Calculated properties

1. a-Ge-S-Se (32 at.% S and 21 at.% Se, balance Ge): r²SCAN+rVV10 (remark: a learned potential made the glass) constant-volume specific heat (harmonic approximation, 500 K) 0.397 J g⁻¹ K⁻¹, constant-volume specific heat (harmonic approximation, 600 K) 0.401 J g⁻¹ K⁻¹
2. a-C:H (44 at.% H, density 2.308 g/cm³): r²SCAN+rVV10 (remark: a learned potential made the glass; the glass is under strong stress) constant-volume specific heat (harmonic approximation, 500 K) 1.61 J g⁻¹ K⁻¹, constant-volume specific heat (harmonic approximation, 600 K) 1.89 J g⁻¹ K⁻¹
3. a-Si<sub>0.491</sub>N<sub>0.509</sub>:H (26 at.% H, density 2.3 g/cm³): r²SCAN+rVV10 (remark: a learned potential made the glass) constant-volume specific heat (harmonic approximation, 100 K) 0.206 J g⁻¹ K⁻¹, constant-volume specific heat (harmonic approximation, 150 K) 0.367 J g⁻¹ K⁻¹, constant-volume specific heat (harmonic approximation, 200 K) 0.521 J g⁻¹ K⁻¹, constant-volume specific heat (harmonic approximation, 250 K) 0.664 J g⁻¹ K⁻¹, constant-volume specific heat (harmonic approximation, 300 K) 0.789 J g⁻¹ K⁻¹, constant-volume specific heat (harmonic approximation, 400 K) 0.982 J g⁻¹ K⁻¹
4. a-Se-Te-Ge (47 at.% Te and 5 at.% Ge, balance Se): r²SCAN+rVV10 (remark: a learned potential made the glass) constant-volume specific heat (harmonic approximation, 100 K) 0.193 J g⁻¹ K⁻¹, constant-volume specific heat (harmonic approximation, 150 K) 0.218 J g⁻¹ K⁻¹, constant-volume specific heat (harmonic approximation, 200 K) 0.229 J g⁻¹ K⁻¹, constant-volume specific heat (harmonic approximation, 250 K) 0.234 J g⁻¹ K⁻¹, constant-volume specific heat (harmonic approximation, 300 K) 0.238 J g⁻¹ K⁻¹, constant-volume specific heat (harmonic approximation, 400 K) 0.241 J g⁻¹ K⁻¹